First-principles data

| Compound | Space group | Case | Method | Remark | Result |
|---|---|---|---|---|---|
| orthorhombic Ag4 Ga1 Sn3 Sr2 | #21 | La_Sr, 1 out of 6 | PBEsol | - | average DOS within approximately ±0.4 eV of the Fermi level 0.442 states/eV per atom |
| monoclinic As1 In3 N1 Sb1 | #8 | (010) face, thickness t = 8.2 Å | r²SCAN | - | average distance from each atom to its closest neighbor 2.327 angstrom; height difference between the highest and lowest nuclei in the film 7.392 angstrom; minimum nearest-neighbour distance 2.074 angstrom |
| beta′-molybdic oxide | - | Cu_Mo (site 2 of 2), 1 out of 8 | PBEsol | doubtful | substitutional energy 11.42 eV |
| orthorhombic Mo1 Rh2 | #62 | (100) face, thickness t = 7.1 Å | PET-OMat-S (machine-learned potential) | - | γ_surf 2.51 J m-2 |
| K2NiF4-type dipotassium tetrafluorozincate | - | (100) face, thickness t = 10.2 Å | HISS | - | VBM depth below vacuum 7.96 eV |
| trigonal Li1 Na1 Te2 Zn1 | #156 | - | r²SCAN | - | mh* (harmonic average over directions) 0.463 m0; Hill-averaged shear modulus GH 15.48 GPa; Young's modulus (Voigt–Reuss–Hill average) 39.18 GPa; Poisson's ratio (Hill) 0.266; longitudinal sound speed in the polycrystalline material 3.307 km/s; polycrystalline shear wave velocity 1.868 km/s |
| cubic Au1 Ba2 | #227 | (110) face, thickness t = 11.6 Å | r²SCAN | - | calculated band gap 0.00 eV |
| W2Se3Te | P-6m2 | neutral W vacancy (site 3 of 3), 36-atom cell | r2SCAN+rVV10 | - | average outward relaxation of the first-neighbor shell around the defect 0.051 angstrom; maximum host-atom displacement 0.087 angstrom |
| Co3Cu5 | R-3m | (11-20) surface, 3.7 Å film | PBEsol | - | magnetization M 0.65 μB per atom |
| tetragonal H6 K1 Mg2 Rb1 | #123 | - | rev-vdW-DF2 | - | calculated largest energy gap near the Fermi level 2.437 eV; calculated energy separation between the highest filled and lowest empty states 2.437 eV |
| monoclinic LiH4PCO3 | #14 | - | PBEsol | doubtful: it includes the strain energy of another functional's geometry | E_f -1.28 eV/atom |
| cubic Pd1 Pt3 Sn8 | #221 | - | r²SCAN | - | E_f -0.41 eV/atom |